Computed values

compound; system; method; remark; initial-state ⟨E_B(defect) − E_B(no defect)⟩ for the O 1s level of the same atoms [eV]
low-density a-InGaZnO4 model with ρ = 4.75 g·cm⁻³; "9 O atoms (those within 4 Å of the defect) at an O vacancy holding one H (charge +1; as H on metal; the missing O was bonded to 2 In and 1 Zn; nearest metals In at 2.1 Å, Zn at 2.5 Å, In at 2.6 Å, Zn at 2.9 Å and Zn at 3.7 Å)"; DFT-r2SCAN; "not checked against measurements; a learned potential made the glass; without the cell's charged background, about 0.2 eV higher per unit of positive charge"; 0.28